First-principles data

| Crystal | Theory | Remark | Valence band offset [eV] | Conduction band offset [eV] |
|---|---|---|---|---|
| cation-first GaInAs$_2$/Ga$_2$AsSb interface with Ga$_2$AsSb under +0% strain | Our DFT code (PBE) | positive if it keeps its carrier in the second material | 0.319 | -0.254 |
| cation-first AlGaAs$_2$/GaAs interface with GaAs under +0% strain | HSE06 with PBE spin-orbit shift and PBE potential alignment | positive if it keeps its carrier in the second material | 0.268 | 0.217 |
| cation-first Ga$_3$InSb$_4$/AlGa$_2$InSb$_4$ interface with AlGa$_2$InSb$_4$ under +0% strain | Our DFT code (PBE) | positive if it keeps its carrier in the second material | -0.100 | -0.255 |
| cation-first In$_4$P$_3$As/In$_4$As$_3$Sb interface with In$_4$As$_3$Sb under +0.5% strain | VASP (PBE) | positive if it keeps its carrier in the second material | 0.185 | 0.325 |